Simulation summary

- CdAlPd2 (space group No. 225): HSE06 hybrid DFT density of states within about 0.4 eV of the Fermi energy 0.298 states/eV per atom
- LaAu2Sn2 (space group No. 129): rev-vdW-DF2 (remark: doubtful) density of states within about 0.4 eV of the Fermi energy 0.389 states/eV per atom
- SrCuGaN (space group No. 129): TPSS density of states within about 0.4 eV of the Fermi energy 0.316 states/eV per atom
- YPt2Pb (space group No. 194): SCAN density of states within about 0.4 eV of the Fermi energy 0.459 states/eV per atom
- Cu2AgIn (space group No. 59): r2SCAN meta-GGA density of states within about 0.4 eV of the Fermi energy 0.268 states/eV per atom
- Fe2GaGe (space group No. 225): r2SCAN meta-GGA density of states within about 0.4 eV of the Fermi energy 0.985 states/eV per atom, DOS spin polarization near E_F -58.96 %, largest single-site spin moment (m_max) 1.845 Bohr magnetons
- V2RuPt (space group Pmmm), 1 + 1 superlattice: DFT (PBEsol) density of states within about 0.4 eV of the Fermi energy 1.162 states/eV per atom, G_Hill 80.87 GPa, Young's modulus E in the Hill approximation 220.4 GPa, ν_VRH 0.362, longitudinal wave speed c_L in a polycrystal 5.538 km/s, aggregate shear-wave velocity V_S 2.572 km/s
- HfZrCS (space group No. 187): r2SCAN+rVV10 density of states within about 0.4 eV of the Fermi energy 0.215 states/eV per atom